Mo2ZrSe8 (C2/m) was studied in r2SCAN+D3(BJ), where its ρ_calc equals 5.430 g/cm³, its average distance from each atom to its closest neighbor equals 2.439 Å, its cell parameter a equals 11.03 Å, its b equals 7.653 Å, its lattice parameter c equals 6.751 Å and its β (conventional cell) equals 100.9 °.
PtPdTi6 (Pm-3) (under biaxial strain of +0.75% in the (110) plane) was studied in DFT (PBEsol), where its DOS within ~0.2 eV of EF equals 1.279 states/eV per atom, its ΔE vs. the undeformed cell equals 1.162 meV/atom and its avg. in-plane stress (+ = tension) equals 1.584 GPa.
In2Ga2AlN5 (R3m) was studied in PET-MAD-S 1.6 (machine-learned potential), where its c44 equals 66.73 GPa, its isotropic Poisson ratio (VRH) equals 0.291, its Vickers hardness predicted by an empirical model equals 12.27 GPa, its polycrystalline longitudinal elastic wave velocity vl equals 6.761 km s⁻¹, its transverse wave speed cT in a polycrystalline solid equals 3.667 km s⁻¹ and its θD from the mean sound velocity equals 520.6 K.
Within DFT-LDA, KNaSe6At2 (R3) is found to have a computed lowest direct band-gap energy E_dir of 1.089 eV.
Al2NP (Cm) (-3% uniaxial strain along [100]) was studied in r2SCAN meta-GGA, where its atomic volume equals 14 Å³/atom.
Cd4SSe3 (R3m) (under biaxial strain of -1% in the (0001) plane) was studied in DFT (PBEsol) (remark: without LO-TO splitting), where its top zone-centre optical mode equals 275 cm^-1.
Lu2Nb2S3O5 (P1) was studied in DFT (PBEsol), where its electron effective mass m* equals 1.39 m_e.
Within DFT (PBEsol), NaHS (I4/m) (+1.2% biaxial strain in the (001) plane) is found to have a ΔE vs. the undeformed cell of 0.765 meV/atom and an avg. in-plane stress (+ = tension) of 0.593 GPa.
Within PET-OMAD-S (machine-learned potential), AgAl2BaSi (I4mm) is found to have an atomic volume of 22 Å³/atom.
Within MACE-MPA-0+D3(BJ) (machine-learned potential), Ca3SeO6 (R-3) is found to have a G_Hill of 54.10 GPa, a Hill Young's modulus EH of 141.7 GPa, a c11 of 214.6 GPa, a c12 of 86.48 GPa, a c13 of 72.05 GPa and a c33 of 226.2 GPa.
Within HSE06 hybrid DFT, AlSb (P63/mmc) (remark: doubtful: it includes the strain energy of another functional's geometry) is found to have an E − EZB of 266.3 meV/atom.
Within DFT (PBEsol), MgLu2IrO6 (R-3) (remark: without LO-TO splitting) is found to have a top zone-centre optical mode of 686 cm^-1.
Within r2SCAN meta-GGA, RbBa2O6At (R-3) is found to have a computed lowest direct band-gap energy E_dir of 2.327 eV.
Within r2SCAN meta-GGA, Ta2CdO6 (Imm2) (constrained to the ZnTa2O6 lattice) is found to have an average distance from each atom to its closest neighbor of 1.947 Å and a mean Cd-site bond distance (CN = 5) of 2.231 Å.
Within r2SCAN meta-GGA, Ba6S5Te (C2/m) (+6.75% shear strain between [001] and [010]) is found to have a computed lowest direct band-gap energy E_dir of 2.366 eV.
La6CuAuGa4 (I4/mmm) was studied in HSE06 hybrid DFT, where its bulk modulus K equals 55 GPa.
Within r2SCAN-L, ZnCu2SiSSe3 (Cm) is found to have an atomic volume of 21 Å³/atom.
Within DFT (PBEsol), Mg4PbS3Se2 (C2/m) is found to have an atomic volume of 20 Å³/atom.
BiLiS2 (R-3m) (under biaxial strain of -0.75% in the (0001) plane) was studied in DFT (PBEsol), where its static relative permittivity equals 62.
CdPbSe2 (R3m) was studied in MS-PBEl, where its computed band gap equals 1.3 eV.
CuSc3O (Pm-3m) was studied in r2SCAN+rVV10, where its DOS within ~0.2 eV of EF equals 0.958 states/eV per atom, its ħω_p (directional average) equals 1.923 eV and its directionally averaged resistivity–mean free path product equals 27.41 10⁻¹⁶ Ω m².
Within SevenNet-0 (machine-learned potential), VWSi2C4 (P3m1) is found to have a formation energy per atom of 0.0 eV atom⁻¹.
Within DFT (PBEsol), Cd3S2Se (Immm) is found to have a DOS within ~0.2 eV of EF of 0.177 states/eV per atom.
Within PET-OMAD-S+D3(BJ) (machine-learned potential), K4Cu4SeS3 (Imm2) (+2.4% biaxial strain in the (010) plane) is found to have a ΔE vs. the undeformed cell of 11.31 meV/atom and an avg. in-plane stress (+ = tension) of 3.550 GPa.